Crystal, Space group, Case, Functional, Result
eta-Sn₄Au, Ccce, "uniaxially strained by +3.6% along [100], zero transverse strain", revTPSS, density of states within about 0.2 eV of the Fermi energy 0.494 states/eV per atom
FeIr4Cd3, P4/mmm, -, r2SCAN+rVV10, formation energy 0.22 eV/atom